Computed values

the gas-phase dissociation ScCl3(NH3) → ScCl2(NH3) + Cl was studied in CCSD(T)//ωB97X-D3(BJ) (remark: not checked against measurements), where its energy required to break the bond at T = 0 K equals 5.48 eV.
the first TS of Sn-O cleavage (SnO₂ cluster model Sn(OH)₃-OSn(OH)₃, etching species Cl⁻, aqueous) (3 further explicit waters, etchant at 1 mol/L, a path on which the metal first binds the new group; at this point: Sn-Cl forms) was studied in ωB97M-V/SMD//B3LYP-D4, where its Sn-O WBO (bond to leaving group) equals 0.40, its net atomic charge of the tin centre from intrinsic atomic orbitals equals 1.94 e, its IAO charge on the leaving O equals -0.86 e and its bond order (Wiberg) of the nascent Sn–Cl bond equals 0.11.
the gas-phase reaction BiH2(NEtMe) → BiH2 + NEtMe was studied in ωB97M-V//PBE0-D3(BJ) (remark: not checked against measurements), where its BDE_298 equals 158.4 kJ mol⁻¹, its ΔG (298 K, 1 bar) equals 106 kJ mol⁻¹, its ΔG (500 K, 1 bar) equals 71 kJ mol⁻¹ and its ΔG (700 K, 1 bar) equals 37 kJ mol⁻¹.
anatase TiO2 with 4 Y for Ti and 2 O vacancies in 8 formula units (lowest arrangement found, stress-free, space group C2/c, the ideal anatase cell's axes a ≤ b, single domain at 0 K and fixed strain) was studied in LDA (remark: the same calculation in r2SCAN+rVV10 missed its lab check; the anatase cell is probably only metastable; the anatase cell is partly reconstructed), where its smallest principal component of the static permittivity tensor equals 10.8, its median eigenvalue of the static permittivity tensor εs equals 10.8 and its largest principal component of the total (electronic + ionic) static dielectric tensor equals 26.2.